Computed values

HgS [Pmn21, #31] | r2SCAN+rVV10 | energy separation between the two highest valence bands: 0.00 eV